Pb2CdSnTe4 (R-3m)
functional: r2SCAN
elastic Debye temperature θD: 164.9 K

Mg4CsSbAs2 (P4/mmm)
functional: r2SCAN
elastic Debye temperature θD: 233.7 K

strontium hexafluorotitanate (SrTiF6) (R-3m)
functional: LDA
elastic Debye temperature θD: 430.7 K

WIr2Ga (P4/mmm)
functional: PBEsol
elastic Debye temperature θD: 366.7 K

ULi2S3 (C2/m)
functional: PBEsol
elastic Debye temperature θD: 281.5 K

Y6AsS4 (Cmcm), in the unit cell of Sc6AsS4
functional: PBEsol
elastic Debye temperature θD: 406.6 K

Sc2SbS (R-3m)
functional: HSE06
elastic Debye temperature θD: 403.0 K

AgAu3In (C2/c)
functional: r2SCAN
elastic Debye temperature θD: 147.2 K

CoPt4Mo3 (Cmm2), in the unit cell of Mo3Ru4Co
functional: PBEsol
elastic Debye temperature θD: 393.1 K

BiBa2I (R-3m)
functional: r2SCAN
elastic Debye temperature θD: 137.3 K

InTaNi2 (P4/mmm)
functional: r2SCAN
elastic Debye temperature θD: 294.1 K

Ir2FeMo (P4/mmm)
functional: PBEsol
elastic Debye temperature θD: 497.1 K

ZrPb2O2Se2 (I4/mmm)
functional: r2SCAN
elastic Debye temperature θD: 297.2 K

AlPtLa (C2/m)
functional: r2SCAN
elastic Debye temperature θD: 229.2 K

HgTa3N (Cmcm)
functional: PBEsol
elastic Debye temperature θD: 284.9 K

TiNb2Ga3 (Cmmm), on the lattice of TiV2Ga3
functional: PBEsol
elastic Debye temperature θD: 414.0 K

InSc2O (R-3m)
functional: PBEsol
elastic Debye temperature θD: 463.1 K

IrCs4S4 (C2/m)
functional: r2SCAN
remark: not the ground state
elastic Debye temperature θD: 130.7 K

indium arsenate (InAsO4) (P2_1/c)
functional: PBEsol
elastic Debye temperature θD: 574.8 K

Be2Mg3Se2Te3 (Imm2)
functional: r2SCAN
elastic Debye temperature θD: 253.2 K

La2CoAg (R-3m)
functional: PET-OMat-S (machine-learned potential)
elastic Debye temperature θD: 163.8 K

Nb5Mo4 (P-3m1)
functional: PBEsol
elastic Debye temperature θD: 388.0 K

Sc4GeAsTe2 (P2/m)
functional: r2SCAN
elastic Debye temperature θD: 357.8 K

Ga2Zn4Y (Cmmm), at p = 5 GPa
functional: r2SCAN
elastic Debye temperature θD: 355.1 K

RbV2S2O (P4/mmm)
functional: MACE-MPA-0 (machine-learned potential)
elastic Debye temperature θD: 288.6 K

W4TaZrHf2Si4 (Amm2)
functional: PBEsol
elastic Debye temperature θD: 394.2 K

PtAg3 (I4/mmm)
functional: r2SCAN
elastic Debye temperature θD: 227.0 K

AgCdTi4 (Pmmn)
functional: HSE06
elastic Debye temperature θD: 349.6 K

In3ScO6 (R-3)
functional: r2SCAN
elastic Debye temperature θD: 457.0 K

C6H28N6S6Ge2 (P-1)
functional: PBEsol
elastic Debye temperature θD: 304.2 K

Pt3Zr (I4/mmm), in the unit cell of ZrAl3
functional: r2SCAN
elastic Debye temperature θD: 270.8 K

ZnSc2GeN4 (I-42m)
functional: N12
elastic Debye temperature θD: 489.8 K